{"compound": "intermetallic Rh₈Ni", "space_group": "I4/mmm, No. 139", "system": "(001) surface plane, t_film = 7.5 Å", "method": "HISS", "remark": "doubtful: it includes the strain energy of another functional's geometry", "surface formation energy [J m-2]": 2.8}
{"compound": "CaCuSb", "space_group": "P63/mmc", "system": "neutral Sb vacancy, 24-atom cell", "method": "TPSS", "N(E) within ~0.4 eV of EF [states/eV per atom]": 0.231}
{"compound": "yttrium scandium indium nitride (YSc₆InN₈)", "space_group": "P4/mmm, No. 123", "system": "neutral Sc vacancy defect (Vac_Sc) (site 2 of 3), 32 atoms per supercell", "method": "HSE06 hybrid DFT", "remark": "doubtful: the moment doesn't fit the electron count, so bands are partly filled on this k-mesh", "calculated maximum gap around the Fermi energy [eV]": 0.844, "calculated electronic gap between occupied and empty levels [eV]": 0.000, "net spin magnetisation per cell [Bohr magnetons]": 1.75, "largest atomic spin magnetic moment [Bohr magnetons]": 0.297}
{"compound": "In₃Ga₅P₆As₂", "space_group": "R3m, No. 160", "system": "neutral In vacancy defect (Vac_In) (site 2 of 3), 48 atoms per supercell", "method": "HSE06 hybrid DFT", "remark": "doubtful: the moment doesn't fit the electron count, so bands are partly filled on this k-mesh", "calculated electronic gap between occupied and empty levels [eV]": 0.000, "net spin magnetisation per cell [Bohr magnetons]": 1.999, "largest atomic spin magnetic moment [Bohr magnetons]": 0.342}
{"compound": "ZnTe", "space_group": "F-43m", "system": "Nb substituting for Zn, 1 in 16", "method": "r2SCAN meta-GGA", "net spin magnetisation per cell [Bohr magnetons]": 3, "largest atomic spin magnetic moment [Bohr magnetons]": 1.981}
{"compound": "PtSi", "system": "(101) film, about 8 Å thick, with Co for the outermost Pt", "method": "DFT (PBEsol)", "N(E) within ~0.2 eV of EF [states/eV per atom]": 0.578}
{"compound": "HfPt₂S₃Se₃", "space_group": "P3m1, No. 156", "system": "S-site P (P_S) (site 1 of 3), on 1 of 12 sublattice sites", "method": "HSE06+D3(BJ)", "remark": "doubtful: it includes the strain energy of another functional's geometry", "substitution energy [eV]": 0.6}
{"compound": "aluminum indium gallium nitride (Al₂InGaN₄)", "space_group": "I4̄, No. 82", "method": "DFT (PBEsol)", "bulk modulus B0 [GPa]": 180}
{"compound": "intermetallic CoNi₄Ag₃", "space_group": "Cmmm, No. 65", "method": "r2SCAN meta-GGA", "net magnetic moment μ [μB per atom]": 0.5}
{"compound": "B2 CoAl", "space_group": "Pm3̄m, No. 221", "system": "Co-site Ti (Ti_Co), on 1 of 16 sublattice sites", "method": "r2SCAN+rVV10", "remark": "doubtful", "N(E) within ~0.4 eV of EF [states/eV per atom]": 0.391, "spin polarisation near the Fermi level [%]": 45.01, "net spin magnetisation per cell [Bohr magnetons]": 4.503, "largest atomic spin magnetic moment [Bohr magnetons]": 0.784}
{"compound": "intermetallic Ti₅In₄Al", "space_group": "P4/mmm, No. 123", "method": "r2SCAN meta-GGA", "atomic volume [A^3/atom]": 18}
{"compound": "Ga₂SiS", "space_group": "I4̄2d, No. 122", "method": "DFT (PBEsol)", "remark": "doubtful", "electron band mass [m0]": 0.10}